amorphous InGaZnO4 surface with OH at an areal density of 6.9 nm⁻², I atom (bonded to Si; accepting an H bond from O) of intact adsorbed SiH2I2, adsorbate coverage of 0.86 per nm² by r2SCAN+rVV10 (remark: one small patch, and a learned potential made the glass; the surface is metastable, as it has a lower form; at best metastable, as a reacted form is lower) => bonded I–Si distance 2.47 Å, r(H···A) as hydrogen-bond acceptor from O–H 2.85 Å, vertical position with respect to the top non-H surface atom prior to adsorption 2.5 Å
Mo (molybdenum) (Im-3m), S in an interstitial position, at 1 bar S2, assuming no compound formation by r2SCAN+rVV10 on rescaled r2SCAN geometries (remark: not checked against measurements) => log10 of the sulfur solubility (atoms per host atom) at 100 °C -49.3, log10 of the sulfur solubility (atoms per host atom) at 400 °C -29.5, log10 of the sulfur solubility (atoms per host atom) at 800 °C -20.2
an isolated pair of neutral Ca and Zr atoms, lowest electronic state found, relative to the separate atoms by scalar-relativistic LDA (remark: not checked against measurements) => E_int at R = 0.25 Å 8535.9 eV, E_int at R = 0.3 Å 5626.2 eV, E_int at R = 0.35 Å 3915.3 eV, E_int at R = 0.4 Å 2704.0 eV, E_int at R = 0.45 Å 1922.8 eV, E_int at R = 0.5 Å 1413.7 eV
bare Mo(110) versus amorphous SiO2 with 4.1 OH per nm², initial uptake of HfCl4 after the inhibitor ethanol (100 Pa; a full layer wherever it stays), precursor at 10 Pa by transition-state theory on r2SCAN+rVV10 (no better than guessing on published processes) (remark: this method missed its lab check on sticking probabilities; first steps on ideal surfaces, not a film's selectivity; one patch of a glass that a learned potential made; the slab has a lower form; this approach missed its lab check on selectivity; uptake on Mo(110) is rough) => log10 of the uptake selectivity for Mo(110) over SiO2 (ratio of rates) at 150 °C -10.6, log10 of the uptake selectivity for Mo(110) over SiO2 (ratio of rates) at 250 °C -9.4, log10 of the uptake selectivity for Mo(110) over SiO2 (ratio of rates) at 350 °C -8.6
Cl2 adsorbed on bare Cu(111), coverage 1.14 per nm², reacted: split into 2 × Cl (on Cu), 1 Cl-Cl bond opened by r2SCAN+rVV10 (remark: this method missed its lab check) => energy change on reactive adsorption of the gas-phase molecule (negative if exothermic) -4.60 eV
amorphous In-Ga-Zn-O (In:Ga:Zn = 2:1:1), O atom (bonded to 2 In and 1 Zn; to 3 In and 1 Zn without the defect; 1.92 Å from the defect) at an O vacancy (charge +2; the missing O was bonded to 3 In and 1 Zn; nearest metals In at 2.1 Å, In at 2.4 Å, Zn at 2.5 Å, In at 2.8 Å and Zn at 3.1 Å) by r2SCAN (remark: not checked against measurements; a learned potential made the glass; includes a lasting rearrangement of the glass; without the cell's charged background, about 0.2 eV higher per unit of positive charge; with the core hole its sign may differ) => initial-state chemical shift of the O 1s binding energy from its mean in the defect-free film 0.00 eV, initial-state chemical shift of the O 1s XPS binding energy from the same atom's defect-free value -0.19 eV
amorphous CaMgSi2O6, reaction Si-O + H2O → Si-OH + H-O of one molecule with one Si-O bond, at one 1.59 Å bond picked as typical, with the attacked Si bonded to 4 O, and the leaving O to 1 Si and 2 Ca at angles of 129° and 130° to the bond by r2SCAN+rVV10 (remark: a learned potential made the glass; other bonds change too; the attacked bond doesn't fully break) => zero-point energy correction to the reaction energy (relative to the free gas and the empty glass) 0.15 eV
AlI adsorbed on Al/Ni-terminated NiAl(110) by optB88-vdW//rev-vdW-DF2 (remark: the same calculation in rev-vdW-DF2 missed its lab check) => E_ads (negative if bound) -2.36 eV, formation energy E_f with respect to solid aluminum and gaseous HI and H2 -2.04 eV
RhAl (rhodium aluminide) (Pm-3m), free-standing (110) nanofilm (thickness 4 nm), 19-atomic-layer-thick film by PBEsol on rescaled r2SCAN geometries (remark: not checked against measurements) => energy per atom relative to the bulk crystal at 0 K 0.083 eV per atom, excess energy per unit nominal surface area at 0 K 2.01 J/m²
amorphous indium-zinc oxide (1:3 In:Zn), O atom (bonded to 4 Zn; 3.58 Å from the defect) at interstitial H (charge -1; as a hydroxyl; nearest metals Zn at 2.0 Å, Zn at 2.2 Å, Zn at 2.6 Å, In at 2.6 Å and Zn at 2.7 Å) by r2SCAN (remark: not checked against measurements; a learned potential made the glass; it may ionize in a larger cell; metals trap two of the electrons, and in HSE06 such forms are almost never as stable as charge +1; without the cell's charged background, about 0.2 eV higher per unit of positive charge; with the core hole its sign may differ) => initial-state chemical shift of the O 1s binding energy from its mean in the defect-free film -0.19 eV, initial-state chemical shift of the O 1s XPS binding energy from the same atom's defect-free value -0.16 eV
2H-tungsten(IV) selenide, defect pair of a Cl dopant on a Se site and a Cl dopant on a Se site, 2H polytype, at the measured lattice, charge 0, atom: W with 2 Cl at 2.52 to 2.53 Å, 4 Se at 2.55 Å and 2 W at 2.92 Å, 2.5 Å from the defect by PBEsol ΔSCF on r2SCAN geometries (remark: such values missed their lab check, which had only other elements) => W 4f core-level shift relative to the perfect crystal 0.29 eV
the gas-phase dissociative electron attachment e⁻ + SiF3(NHMe) → SiF3 + NHMe⁻ by B2GP-PLYP-D3(BJ)//ωB97X-D3(BJ) (remark: not checked against measurements) => thermodynamic energy threshold E_thr at 0 K 4.40 eV
gas-phase reaction SnMe3(iPr) → SnMe3 + iPr by CCSD(T)//PBE0-D3(BJ) => BDE at 298 K 267.4 kJ mol⁻¹
pair of neutral V and Hg atoms in vacuum, state: lowest found, energy reference: free atoms by scalar-relativistic Hartree-Fock (remark: not checked against measurements) => E_int at R = 1.3 Å 53.34 eV, E_int at R = 1.4 Å 37.34 eV, E_int at R = 1.5 Å 26.23 eV, E_int at R = 1.6 Å 18.62 eV, E_int at R = 1.8 Å 9.495 eV, E_int at R = 2 Å 4.949 eV
dissociation of adsorbed HBr into adsorbed Br and H on Al-terminated Al3Ta(110) by r2SCAN+rVV10//rev-vdW-DF2 (remark: the same calculation in rev-vdW-DF2 missed its lab check) => activation barrier relative to the adsorbed reactant 0.09 eV, saddle-point energy with respect to the gaseous reactant -0.21 eV
gaseous Mo(NtBu)2F2, name: bis(tert-butylimido)difluoromolybdenum by binary-encounter-Bethe (BEB) theory on Hartree-Fock orbitals with an ωB97M-V threshold (remark: not checked against measurements; Hartree-Fock's electronic state may differ from DFT's) => total electron impact ionisation cross-section at 70 eV 28.5 Å², total electron impact ionisation cross-section at 100 eV 28.5 Å², total electron impact ionisation cross-section at 200 eV 23.6 Å², total electron impact ionisation cross-section at 500 eV 14.3 Å², total electron impact ionisation cross-section at 1000 eV 8.77 Å²